When a sheet of SnGeSe2S2 is calculated with PET-OMat-S (machine-learned potential), the alloy formation energy referenced to the corresponding SnGeSe4 and SnGeS4 sheets is -1.457 meV per atom. We ran PBE+D3(BJ) on a sheet of Sn2Ge2Se5S3 (remark: doubtful: it includes the strain energy of another functional's geometry) and found that its alloy formation energy referenced to the corresponding SnGeSe4 and SnGeS4 sheets is 0.168 meV per atom. We ran HSE03 on a 2D sheet of SnGeSe3S (remark: doubtful: it includes the strain energy of another functional's geometry) and found that its alloy formation energy referenced to the corresponding SnGeSe4 and SnGeS4 sheets is 1.243 meV per atom. When a 2D sheet of Sn2Ge2SeS7 is calculated with PET-OMat-S (machine-learned potential), the alloy formation energy referenced to the corresponding SnGeSe4 and SnGeS4 sheets is 1.341 meV per atom.